At the vdW-DF-cx level, FePtPd3Ir3 [Pmm2, no. 25] shows a total magnetic moment per atom of 0.43 μB/atom.

At the PBEsol+SOC level, VNi [I41/amd, no. 141] shows a total magnetic moment per atom of 0.55 μB/atom.

According to HISS, K3MnCl5 [I4/mcm, no. 140] has a total magnetic moment per atom of 0.56 μB/atom.

At the optB86b-vdW level, Ir2CoAl2 [I4/mmm, no. 139] shows a total magnetic moment per atom of 0.44 μB/atom.

According to r2SCAN-L, La3Fe2O7 [I4/mmm, no. 139] has a total magnetic moment per atom of 0.59 μB/atom.

According to r²SCAN, FeMnPtAu5 [Pmm2] has a total magnetic moment per atom of 0.97 μB/atom.

At the r2SCAN+SOC level, AlB2-type MnB2 [P6/mmm, no. 191] (remark: not the ground state) shows a total magnetic moment per atom of 0.98 μB/atom. In experiments on it, the saturation moment per atom is 0.0833 μB (AlB2 type, bulk magnetic measurements).

At the HSE06 level, Ca2IrGaO6 [C2/m, no. 12] (-0.75% biaxial strain in the (010) plane) shows a total magnetic moment per atom of 0.20 μB/atom.

According to WC, γ-Ni2SiO4 has a total magnetic moment per atom of 0.57 μB/atom.

At the HSE06 level, MnReIr8 [P4/m, no. 83] (spins 120° spiral) shows a total magnetic moment per atom of 0.00 μB/atom.

At the r²SCAN level, Pu3Al [P4mm] (+1.2% biaxial strain in the (001) plane) shows a total magnetic moment per atom of 0.00 μB/atom.

At the LDA level, MnPtNiGa [F-43m, no. 216] shows a total magnetic moment per atom of 0.99 μB/atom.